Simulation summary

Within r2SCAN+rVV10, BaAuC4 (space group P6/mmm) is found to have a shear modulus of elasticity of 55 GPa and a Young's modulus E of 140 GPa.
Within r2SCAN, Y3NiPd (space group R3) (species: O2) is found to have a negative of the reaction energy for O2 uptake of 12.85 eV per molecule and a gravimetric O2 uptake in the first step of 5.6 %.
Within r2SCAN+rVV10, Sr2La2Se5 (space group P-3m1, no. 164) is found to have a heat of formation of -2.27 eV/atom.
AuIn26As26I (space group R3m) was studied in HSEsol, where its net magnetization equals 0.00 μB per atom.
Li3Ga7N8 (space group Pmc21, no. 26) was studied in r2SCAN, where its heat of formation equals -0.59 eV/atom.
Within r2SCAN, K3Gd3O5NH (space group Cm, no. 8) is found to have a D_calc of 5.54 g/cm^3, a decomposition energy ΔEd (compound minus competing phases) of 27 meV/atom and a cohesive energy per atom of 5.18 eV/atom.
Within r2SCAN+U, Cu3Ge2Ta2O12 (space group Pn-3, no. 201) is found to have an atomic volume of 10.4 Å^3/atom.
Within r2SCAN, the neutral N vacancy (V_N) in FeCr3N4 (space group P4/mmm, no. 123) (N-rich limit) is found to have a formation energy E_f of 0.61 eV.